Simulation summary

SrSnP2O8 (P-3) was studied in BLYP, where its effective mass of electrons equals 0.67 m_0.

Within PET-OMAD-S (machine-learned potential), Cd$_3$Zn$_3$S$_5$Se (P3m1) is found to have an E$_f$ of -0.68 eV atom⁻¹.

Sc$_2$ZrGaO (P4/mmm) was studied in r2SCAN meta-GGA, where its density ρ equals 5.336 g cm⁻³, its mean nearest-neighbour distance equals 2.340 Å, its lattice parameter a equals 4.270 Å, its unit cell dimension c equals 4.554 Å and its mean distance d$_{avg}$ of the 6 nearest atoms from the O site equals 2.182 Å.

Mg$_2$AgGaS$_4$ (I-42m) was studied in r2SCAN meta-GGA, where its effective mass of electrons equals 0.24 m_0.